## crystalline Mo3W on a-ZrO2, with 2 interfacial O atoms per nm²
r²SCAN with HSE06 band edges results
remark: a learned potential made the glass; doubtful
p-type SBH: 3.969 eV

## ThP (100) on top of La3TaO7 (001)
r²SCAN+rVV10 results
remark: this method failed a lab check: work of separation
separation work: 1.04 J/m²